Calculated properties

Calculations on tetragonal Nb3B2 (P4/mbm, No. 127) with r2SCAN yield an energy of formation of -0.72 eV/atom.